Calculated properties

| formula | symmetry | theory | remark | result |
|---|---|---|---|---|
| InZnAsSe | R3m, No. 160 | GGA-PBEsol | - | bulk modulus 58 GPa |
| Pd10TaHf | C2/m, No. 12 | PET-MAD-S 1.6 (machine-learned potential) | - | volume 15.4 Å³/atom |
| Cu2Pt3Ge | Cmmm, No. 65 | MACE-MPA-0 (machine-learned potential) | without LO-TO splitting | highest zone-center phonon 197 cm-1 |
| Pd2B | I4/mcm, No. 140 | HSE | - | computed band gap 0.00 eV |